First-principles data

- C in P63/mmc, graphite-like structure, [10-10] tensile loading, zero lateral and shear stresses: r2SCAN+rVV10 (remark: this method missed its lab check) theoretical tensile strength, taken at the first true-stress peak 106.9 GPa, σ_ideal/E 0.099
- the aqueous cleavage of the Si-O bond of Si(CH3)3-OSi(OH)3 (a cluster model of a silylated oxide or low-k film) by F⁻, 3 further explicit waters, etchant at 1 mol/L, associative path: ωB97M-V/SMD//B3LYP-D4 (remark: this method missed its lab check) Gibbs free energy barrier at 25 °C (largest rise from the reactants or any preceding minimum) 87.5 kJ mol⁻¹, log10 of the pseudo-first-order Eyring rate constant per bond in s⁻¹ at 25 °C and 1 mol/L etchant -2.5, log10 of the bimolecular Eyring rate constant per bond (L mol⁻¹ s⁻¹, 25 °C, dilute limit) -2.5